{"formula": "Ag2CdGeTe2Se2", "sg": "C2", "case": "+1.5% biaxial strain in the (100) plane, other dimensions held", "xc": "HSE06", "theoretical band gap [eV]": 0.67}
{"formula": "Pb2S3", "sg": "C2/m", "xc": "HISS+SOC", "remark": "doubtful: so small a gap may close between the k-points", "theoretical band gap [eV]": 0.06}
{"formula": "Y2RhPd", "sg": "Fm-3m", "xc": "HSEsol", "theoretical band gap [eV]": 0.00}
{"formula": "MgCd3S3Se", "sg": "P3m1", "case": "at 4 GPa", "xc": "mTASK", "theoretical band gap [eV]": 3.01}
{"formula": "2H-tin(IV) sulfide", "xc": "r2SCAN+rVV10", "theoretical band gap [eV]": 1.74, "experimental value": "band gap = 2.1 eV (berndtite)"}
{"formula": "La2OSeF2", "sg": "R-3m", "xc": "GW (G0W0@r2SCAN)", "remark": "doubtful: the step to a band edge, which was taken from another method's bands, may not hold here", "theoretical band gap [eV]": 4.92}
{"formula": "VAu5", "sg": "P2/m", "case": "-0.75% biaxial strain in the (001) plane", "xc": "PBEsol", "theoretical band gap [eV]": 0.00}
{"formula": "Hf2WAl3", "sg": "R-3m", "case": "+3% uniaxial strain along [0001], other dimensions held", "xc": "r2SCAN", "theoretical band gap [eV]": 0.00}
{"formula": "Sc2Ru3Sn", "sg": "P-3m1", "xc": "HISS+SOC", "theoretical band gap [eV]": 0.00}
{"formula": "CrSi2", "sg": "Fddd", "xc": "PBEsol", "theoretical band gap [eV]": 0.00, "experimental value": "CrSi2 (P6222): band gap = 0.3 eV (approximate)"}
{"formula": "ordered MgSe0.25Te0.75", "sg": "R3m", "case": "-1.6% biaxial strain in the (0001) plane", "xc": "DSH", "theoretical band gap [eV]": 3.52}
{"formula": "Ni2InSn", "sg": "P-6m2", "xc": "PBEsol+DMFT", "theoretical band gap [eV]": 0.00}
{"formula": "BaTa2O6 (barium metatantalate)", "sg": "P4/mmm", "xc": "TM", "theoretical band gap [eV]": 2.26, "experimental value": "BaTa2O6 (orthorhombic): band gap = 4.1 eV"}
{"formula": "GaAl2NP2", "sg": "P3m1", "xc": "HSE06", "theoretical band gap [eV]": 0.87}
{"formula": "ordered Cs0.5Rb0.5LaO2", "sg": "P-6m2", "xc": "HISS", "theoretical band gap [eV]": 5.09}
{"formula": "RbFeSe2", "sg": "I-4m2", "xc": "HSE06", "remark": "not the ground state; doubtful: it relaxed to a cell whose proportions differ from the given one's by over 8%", "theoretical band gap [eV]": 0.83}
{"formula": "GaNbO4 (gallium orthoniobate)", "sg": "I-4", "xc": "WC", "theoretical band gap [eV]": 4.66}
{"formula": "BeAg2SnTe4", "sg": "I-42m", "xc": "HSE06", "remark": "doubtful", "theoretical band gap [eV]": 0.36}
{"formula": "Ru2PtAg", "sg": "Pmmm", "xc": "PBEsol", "theoretical band gap [eV]": 0.00}
{"formula": "ordered ZnSe0.5S0.5", "sg": "Cm", "xc": "DD-r2SCANH", "theoretical band gap [eV]": 3.39}
{"formula": "BaMgAu2Sn", "sg": "F222", "xc": "PBEsol", "theoretical band gap [eV]": 0.00}
{"formula": "AlB3P4", "sg": "R3m", "xc": "HSE06", "theoretical band gap [eV]": 0.61}
{"formula": "MgAg2Zn3", "sg": "P6/mmm", "xc": "mBEEF", "theoretical band gap [eV]": 0.00}
{"formula": "ZnHfO3", "sg": "R3c", "xc": "HSE06", "theoretical band gap [eV]": 5.39}